Computed values

- OH-terminated α-cristobalite SiO$_{2}$(101) with 4.9 single Si-OH groups per nm², band of the N-C stretch of CH3 bonded to N (one mode per cell) at the reacting site after the step O-HfCl3* + MeNH2 → O-HfCl2(NHMe)* + HCl (earlier: HfCl4 binds at O-H and loses Cl as HCl), computational cell 1.6 nm² in area: GGA-PBEsol (remark: another conformer than in r2SCAN+rVV10; the product may have lower forms) average length of the stretching bonds 1.466 Å